Computed values

We ran DFT-r2SCAN on Hf2ZrTiO8 [P-42m] (-2.4% biaxial strain in the (001) plane) and found that its mean in-plane stress σ∥ (positive = tensile) is -12.56 GPa.